Simulation summary

Ga on Ti's site in amorphous TiSi, mean over sites by PBEsol on r2SCAN geometries (remark: not checked against measurements; a learned potential made the glass; some hops end in hardly any well; some hops differ from the host atom's; only 2 sites gave a value; sites were chosen for an easy hop of the host's atom) => ΔQ relative to Ti self-diffusion (ΔEm − Eb, vacancy mechanism, Eb > 0 for attraction) -0.54 eV